Calculated properties

monoclinic HfO2(-111) ALD starting surface with 2.3 terminal hydroxyls and 2.3 bridging hydroxyls (OH) per nm², reaction O-ZnEt* + H2O → O-Zn(OH)* + C2H6 (co-reactant's ligand exchange; following O-H* + ZnEt2 → O-ZnEt* + C2H6; the grafted Zn is bonded to one O and one OH of the surface), surface cell area 1.31 nm²
functional: rev-vdW-DF2//r2SCAN+rVV10
remark: not checked against measurements
reactant adsorption energy (negative if bound): -1.20 eV
E(separated products) − E(separated reactants): -1.04 eV
product-complex energy relative to the separated reactants (products adsorbed, not yet desorbed): -1.35 eV
E_des of the gaseous product: 0.31 eV